First-principles data

| Crystal | Symmetry | System | Method | Remark | Substitution energy [eV] |
|---|---|---|---|---|---|
| RbScTl2I6 | R3 | Pb substituting for Tl (site 1 of 2), 1 in 6 | MS0 | doubtful: it includes the strain energy of another functional's geometry | 1.4 |
| InHf₄N₃ | P6₃/mmc | C replacing N (site 2 of 2), 1 of 18 replaced | r2SCAN meta-GGA | - | 0.9 |
| Bi₄Ti | C2/c | Sc replacing Ti, 1 of 6 replaced | r2SCAN meta-GGA | doubtful: it includes the strain energy of another functional's geometry | -0.1 |
| C15 NbCr2 | Fd-3m | Pd substituting for Cr, 1 in 16 | DFT (PBEsol) | - | 0.3 |
| SnPt₄La₂Si₃ | C222 | Ga replacing Si (5-fold site), 1 of 9 replaced | MS-PBEl | doubtful: it includes the strain energy of another functional's geometry | 0.1 |
| RbGeFBr2 | P21/m | Ga substituting for Ge, 1 in 6 | r2SCAN meta-GGA | - | 0.2 |
| Zn₂Cd₂SSe₃ | Amm2 | Al replacing Cd, 1 of 8 replaced | PET-OMAD-S (machine-learned potential) | - | -0.3 |
| Ti₃HfN₄ | I4/mmm | B replacing N (next to 1 Hf and 5 Ti), 1 of 16 replaced | PET-OMat-S (machine-learned potential) | - | 2.4 |
| ZnPd₉Cr₂ | P4/mmm | Fe replacing Cr, 1 of 8 replaced | DFT (PBEsol) | not the ground state | -0.1 |
| SnSrLi₂Se₄ | I-42m | Mg replacing Li, 1 of 8 replaced | r2SCAN+SOC | doubtful: it includes the strain energy of another functional's geometry | 1.2 |
| TiMo2TaSe8 | Pmm2 | Sb substituting for Mo (site 2 of 2), 1 in 8 | SevenNet-0 (machine-learned potential) | doubtful: it includes the strain energy of another functional's geometry | 2.0 |
| Ni₂RhNb | Pmmn | Pd replacing Rh, 1 of 8 replaced | HSE06 hybrid DFT | - | 0.5 |
| IrCo7Si8 | R3 | Fe substituting for Co (site 3 of 3), 1 in 14 | HSE06 hybrid DFT | doubtful: it includes the strain energy of another functional's geometry | 1.1 |
| rutile GeO2 | P42/mnm | Mo substituting for Ge, 1 in 8 | DFT-LDA | doubtful: it includes the strain energy of another functional's geometry | 0.4 |
| Sr2Cu2SSeF2 | P4mm | Zn substituting for Cu, 1 in 8 | HSE06 hybrid DFT | doubtful: it includes the strain energy of another functional's geometry | 1.6 |
| LuLiC₂O₆ | R-3 | Hg replacing Li, 1 of 4 replaced | DFT-LDA | doubtful: it includes the strain energy of another functional's geometry | 5.8 |